monoclinic HfO2 in P2_1/c, pair made of barium on the hafnium site and titanium on the hafnium site (BaHf–TiHf), charge -3, spin 1/2, about C1 symmetry, nucleus: Hf with 7 O at 2.06 to 2.21 Å, 3.2 Å from the atom with the most spin by PBEsol on HSE06 geometries (remark: hardly checked against measurements for such a metal; the isotropic part lacks core polarization) => isotropic hyperfine coupling constant of ¹⁷⁷Hf 20.8 MHz, ¹⁷⁷Hf dipolar HFC A_dip (A∥ = A_iso + 2A_dip) 0.32 MHz
CNH2 on η2-CuAl(001) with mixed Al/Cu termination (cell axes ordered b < c < a) by r²SCAN+rVV10//rev-vdW-DF2 (remark: the same calculation in rev-vdW-DF2 missed its lab check) => formation energy referenced to gas-phase CH4, NH3 and H2 2.29 eV